Simulation summary

compound	symmetry	system	method	theoretical Eg [eV]
FeCo3Ni3(11-20)	No. 160	3.7 Å film	DFT (r2SCAN)	0.0